YAl (space group Cmcm, orthorhombic), (010) facet, outermost layer Y, subsurface Al by r2SCAN => work function 3.1 eV
V2P (space group Pnma, orthorhombic), (100) facet, outermost layer V, subsurface 2 P by r2SCAN => work function 3.4 eV
Sn5Te6 (space group C2/m, monoclinic), (10-1) facet, outermost layer Sn5Te6, subsurface Sn5Te6 by r²SCAN+rVV10 => work function 4.7 eV
La5AgZn4 (space group P4/mmm), (100) surface, ending in AgZn (out of AgZn4) over 5 La by r2SCAN => work function 3.5 eV
BaPdSi3 (space group I4mm, tetragonal), (101) facet, outermost layer Ba, subsurface Si and Si by r2SCAN => work function 1.7 eV
YRu4Sn6 (space group I-42m), (101) surface, ending in Ru over Sn by r2SCAN => work function 4.5 eV
C15 CaPd2 (space group Fd-3m, cubic), (111) facet, outermost layer a half layer of Pd, subsurface Ca by r2SCAN => work function 2.8 eV
Ti2FeRhSb2 (space group R3m), (10-11) surface, ending in half a plane of Rh over Ti by r2SCAN => work function 3.4 eV
ordered Hg0.2Cd0.8O (space group I4/m, tetragonal), (100) facet, outermost layer CdO, subsurface CdO and CdO by r2SCAN => work function 4.8 eV
Li3PrSb2 (space group P-3m1, trigonal), (01-11) facet, outermost layer Li, subsurface Sb by r2SCAN => work function 3.7 eV
LaScSi (space group I4/mmm, tetragonal), (103) facet, outermost layer Sc, subsurface Si by r2SCAN => work function 3.4 eV
Nb5Si3 (space group I4/mcm, tetragonal), (112) facet, outermost layer 2 Nb, subsurface Nb by r2SCAN => work function 3.4 eV
CuGaGeTe4 (space group I-4, tetragonal), (101) facet, outermost layer Te, subsurface Ge by r²SCAN+rVV10 => work function 5.4 eV
ZrCo3B2 (space group R-3m, rhombohedral), (10-11) facet, outermost layer a half layer of Co, subsurface 2 B by r2SCAN => work function 4.6 eV
Y5Mg13Cu5 (space group Cmcm, orthorhombic), (021) facet, outermost layer Mg, subsurface Mg, Mg (out of YMg2Cu), Mg, Cu, YMg, YMgCu (out of YMg2Cu) and Mg by r2SCAN => work function 3.4 eV
PtBi2 (space group Pbca), (001) surface, ending in Bi over Pt by r²SCAN+rVV10 => work function 4.5 eV
type-II clathrate CsNa2Si17, (110) facet, outermost layer 2 Si, subsurface Na and 3 Si by r2SCAN => work function 3.7 eV
ordered Hf0.25Zr0.75C (space group Pm-3m, cubic), (100) facet, outermost layer Zr2C2, subsurface HfZrC2 by r2SCAN => work function 4.0 eV
La2Au5Al8Si2 (space group Cmmm), (010) surface, ending in La over Si by r2SCAN => work function 2.1 eV
Ca2PdAuAs2 (space group P-6m2, hexagonal), (10-12) facet, outermost layer PdAs, subsurface Ca by r2SCAN => work function 4.2 eV
LaAuAl3 (space group I4mm, tetragonal), (101) facet, outermost layer Al, subsurface Al and Au by r2SCAN => work function 4.4 eV
La6Mg23Sb (space group Fm-3m, cubic), (100) facet, outermost layer 4 Mg, subsurface 4 Mg and La by r2SCAN => work function 3.4 eV
BaPtGe3 (space group I4mm, tetragonal), (101) facet, outermost layer Ba, subsurface Ge and Pt by r2SCAN => work function 1.7 eV
La12MgIn3 (space group P4/mmm), (001) surface, ending in 2 La over LaIn, 2 La, LaIn, 2 La and LaIn by r2SCAN => work function 3.2 eV
Ti4NiPd (space group P4/mmm, tetragonal), (100) facet, outermost layer Ti2Pd, subsurface Ti2Ni by r2SCAN => work function 3.8 eV
BaPd5 (space group P6/mmm, hexagonal), (0001) facet, outermost layer BaPd2, subsurface 3 Pd by r2SCAN => work function 3.3 eV
Zr2Ni2Sn (space group P4/mbm, tetragonal), (110) facet, outermost layer a half layer of Sn, subsurface Zr by r2SCAN => work function 4.2 eV
ThAuSi (space group P-6m2, hexagonal), (0001) facet, outermost layer a half layer of Th, subsurface AuSi by r2SCAN => work function 2.6 eV
TbAuGe (space group P6_3mc, hexagonal), (10-10) facet, outermost layer AuGe, subsurface 2 Tb by r2SCAN => work function 4.5 eV
MgTi2(PO4)3 (space group R-3c, rhombohedral), (11-26) facet, outermost layer O (out of 4 O), subsurface 2 O, O (out of P2O), 2 Ti, PO3, a half layer of Mg, 2 P (out of P2O), 3 O (out of 4 O) and O by r2SCAN => work function 4.8 eV
AgAuZn2 (space group Fm-3m, cubic), (111) facet, outermost layer Ag, subsurface Zn by r2SCAN => work function 4.1 eV
HoRh2Ge2 (space group I4/mmm, tetragonal), (101) facet, outermost layer Ho, subsurface Rh by r2SCAN => work function 2.9 eV